Compound; Symmetry; Theory; E_f [eV/atom]
Ti2PH2; #164; DFT (r2SCAN); -0.79